Formula  Case  Method  Remark  Result
m-HfO$_2$($\bar{1}$11) with surface hydroxyls present as bridging OH (2.3 nm⁻²) and terminal OH (2.3 nm⁻²)  reaction [C6H6N]* + MoCl5 → Cl* + [C6H6N]MoCl4 at a full inhibitor layer of aniline (bound by aniline + OH* → C6H6N* + H2O; 4.6 per nm²), 1.31 nm² cell, gas at 10 Pa  transition-state theory on HSE06-D3(BJ)//r2SCAN+rVV10  not checked against measurements; a higher saddle may lie on the way; an unconfirmed saddle; with estimated vibrations  Arrhenius activation energy of the reaction from the adsorbed state (400 °C) 2.62 eV; log10 of the rate constant of the reaction from the adsorbed state in s⁻¹ (400 °C) -7.6; log10 of the reverse rate constant in s⁻¹ (400 °C) -13.9; log10 of the reaction probability per collision (400 °C) -20.3
bare Ru(0001)  RuO4 adsorbed on a full inhibitor layer of ethanol (bound by EtOH → C2H5O* + ½ H2; 5.7 per nm²), 1.57 nm² cell  r2SCAN+rVV10  not checked against measurements; the adsorbed precursor is ionized, so this holds only at about one per cell  molecular adsorption energy (negative if bound) -1.10 eV
W (110), bare  reaction [C4H9S]* + Hf(NMe2)4 → NMe2* + [C4H9S]Hf(NMe2)3 (Hf(NMe2)4 = tetrakis(dimethylamido)hafnium) at a full inhibitor layer of butanethiol (bound by BuSH → C4H9S* + ½ H2; 6.1 per nm²), less one molecule per cell,, 1.48 nm² cell, gas at 10 Pa  transition-state theory on rev-vdW-DF2//r2SCAN+rVV10  not checked against measurements; from a constrained structure, not a true saddle; the reference layer relaxed to a lower form; with estimated vibrations  log10 of the rate constant of the reaction from the adsorbed state in s⁻¹ (250 °C) -46.2
amorphous Al2O3 with 7.2 OH per nm²  reaction C11H19O2* + H2 → Hthd + H* at a full inhibitor layer of 2,2,6,6-tetramethyl-3,5-heptanedione (enol) (bound by Hthd + OH* → C11H19O2* + H2O; 1.8 per nm²), 1.11 nm² cell, gas at 10 Pa  transition-state theory on HSE06-D3(BJ)//r2SCAN+rVV10  r2SCAN+rVV10 missed its lab check on layers' densities and losses; a higher saddle may lie on the way; crowded by its periodic images; one patch of a glass that a learned potential made; the slab has a lower form  Arrhenius activation energy of the reaction from the adsorbed state (250 °C) 1.92 eV; log10 of the rate constant of the reaction from the adsorbed state in s⁻¹ (250 °C) -7.6; log10 of the reverse rate constant in s⁻¹ (250 °C) 12.9; log10 of the reaction probability per collision (250 °C) -21.2
wz-CoO(0001) with 5.7 bridging OH nm⁻², as a model of the native oxide on cobalt  tricarbonyl(cycloheptatriene)molybdenum adsorbed, 1.40 nm² cell  r2SCAN+rVV10  includes a rearrangement of the surface; the adsorbed molecule has a nearly broken bond  shortest distance from the molecule's Mo to the surface's O 2.20 Å; shortest distance from the molecule's O to the surface's Co 2.07 Å; shortest distance from the molecule's C to the surface's Co 2.21 Å; elongation of the molecule's most stretched Mo-C bond on adsorption 88 %; net Bader charge of the adsorbed molecule -0.04 e
Si0.5Ge0.5(100), with OH on each dimer's Si and H on its Ge, on alternate sides of the row  reaction Ru(tmm)(CO)3 → Ru(tmm)(CO)2* + CO (Ru(tmm)(CO)3 = tricarbonyl(trimethylenemethane)ruthenium), 1.22 nm² cell  optB88-vdW//r2SCAN+rVV10  r2SCAN+rVV10 missed its lab check on barriers; one random arrangement of the alloy  activation barrier (from the adsorbed state) 1.60 eV; transition-state energy (relative to the separated reactants) 0.87 eV
bare TiN(100) slab  bis(acetylacetonato)dioxomolybdenum adsorbed on a full inhibitor layer of butanethiol (bound by BuSH → C4H9S* + ½ H2; 5.6 per nm²), less one molecule per cell,, 1.78 nm² cell  rev-vdW-DF2//r2SCAN+rVV10  not checked against measurements; its electronic state is in doubt; the reference layer relaxed to a lower form  molecular adsorption energy (negative if bound) -0.56 eV
β-phase Si$_3$N$_4$(0001) covered by 6.0 OH and 6.0 NH per nm²  reaction Ru(C6H6)(chd) → Ru(C6H6)* + chd (Ru(C6H6)(chd) = (benzene)(1,3-cyclohexadiene)ruthenium), 1.50 nm² cell, gas at 10 Pa  transition-state theory on r2SCAN+rVV10  this method missed its lab check on sticking probabilities; a higher saddle may lie on the way; a lower path may exist; a structure isn't fully relaxed; the saddle covers only part of the step; the saddle may be that of another motion; the slab has a lower form; with estimated vibrations  log10 of the net rate per site in s⁻¹, ignoring competing reactions (150 °C) -38.0; log10 of the net rate per site in s⁻¹, ignoring competing reactions (250 °C) -31.1; log10 of the net rate per site in s⁻¹, ignoring competing reactions (350 °C) -26.3; log10 of the net rate per site in s⁻¹, ignoring competing reactions (450 °C) -22.9
α-cristobalite SiO2(101) with 4.9 Cl per nm²  methoxo(methyl)bis(methylcyclopentadienyl)hafnium adsorbed, 1.63 nm² cell, gas at 10 Pa  transition-state theory on HSE06-D3(BJ)//r2SCAN+rVV10  not checked against measurements  log10 of the equilibrium fractional coverage by the intact molecule, ignoring reactions (250 °C) -8.0
Cu2O(100) with 5.6 bridging OH per nm² (a model of copper's native oxide), carrying the product of O-H* + MoO2(acac)2 → O-MoO2(acac)* + Hacac  reaction MoO2(acac)* + H2 → MoHO2* + Hacac, 1.43 nm² cell, gas at 10 Pa  transition-state theory on HSE06-D3(BJ)//r2SCAN+rVV10  not checked against measurements; the precursor's own reaction is doubtful  log10 of the net rate per site in s⁻¹, ignoring competing reactions (150 °C) -10.8; log10 of the net rate per site in s⁻¹, ignoring competing reactions (250 °C) -8.1; log10 of the net rate per site in s⁻¹, ignoring competing reactions (350 °C) -6.4; log10 of the net rate per site in s⁻¹, ignoring competing reactions (450 °C) -5.1
amorphous MoO3 with 4.1 OH per nm² (a model of molybdenum's native oxide)  reaction Ru(EtCp)2 → C14H17Ru* + H* (by C-H scission; Ru(EtCp)2 = bis(ethylcyclopentadienyl)ruthenium) at a full inhibitor layer of 3-hexyne (bound by hexyne + H* → C6H11*; 2.7 per nm²), 1.46 nm² cell  optB88-vdW//r2SCAN+rVV10  not checked against measurements; one patch of a glass that a learned potential made  reaction energy (from the separated reactants to the adsorbed products) -0.18 eV
Cu (110), bare  HfCl4 adsorbed on a full inhibitor layer of butanethiol (bound by BuSH → C4H9S* + ½ H2; 5.6 per nm²), less one molecule per cell,, 1.08 nm² cell  rev-vdW-DF2//r2SCAN+rVV10  not checked against measurements  molecular adsorption energy (negative if bound) -0.41 eV